DFT results

ZnO, substitutional potassium impurity at the zinc site, charge 0, spin 1/2, about Cs symmetry, nucleus: Zn with 4 O at 1.95 to 1.98 Å, 3.32 Å from the atom with the most spin
functional: DD-PBE0 on HSE06 geometries
quadrupole coupling constant of ⁶⁷Zn: -3.60 MHz
Voronoi spin population of the atom: -0.002 electrons